Within r²SCAN on HSE06 geometries, the manganese–silicon complex (Mn_Ga–Si_Ga) in wurtzite GaN (P6_3mc) (charge 0, spin 5/2, about Cs symmetry, nucleus: Ga with 4 N at 1.90 to 1.96 Å, 3.19 Å from the atom with the most spin, mean of 2 alike) (remark: the isotropic part lacks core polarization; in a test radical the isotropic part was over 25% off the all-electron value) is found to have an isotropic hyperfine parameter a(⁶⁹Ga) of 10.4 MHz and an anisotropic part (A∥ − a_iso)/2 of the ⁶⁹Ga hyperfine interaction of 0.58 MHz.
Within DD-PBE0 on HSE06 geometries, the titanium–hydrogen complex (Ti_Ga–H_i) in β-Ga2O3 (C2/m) (charge +1, spin 1/2, on the Ga site with 6 O at a mean 2.00 Å, about C1 symmetry, nucleus: Ga with 4 O at 1.83 to 1.86 Å, 3.33 Å from the atom with the most spin) (remark: rough, as it's sensitive to the k-mesh; the isotropic part lacks core polarization) is found to have an isotropic hyperfine parameter a(⁶⁹Ga) of 38.8 MHz and an anisotropic part (A∥ − a_iso)/2 of the ⁶⁹Ga hyperfine interaction of 1.48 MHz.
Within r²SCAN on HSE06 geometries, Ga on As's site next to a vacancy of As in zinc-blende GaAs (F-43m) (charge +2, spin 1/2, about Cs symmetry, nucleus: Ga with 1 Ga at 2.35 Å and 2 As at 2.43 to 2.44 Å, 2.35 Å from the atom with the most spin) (remark: probably depends on the cell's size; the isotropic part lacks core polarization; in a test radical the isotropic part was over 25% off the all-electron value) is found to have an isotropic hyperfine parameter a(⁶⁹Ga) of -47.3 MHz and an anisotropic part (A∥ − a_iso)/2 of the ⁶⁹Ga hyperfine interaction of -0.94 MHz.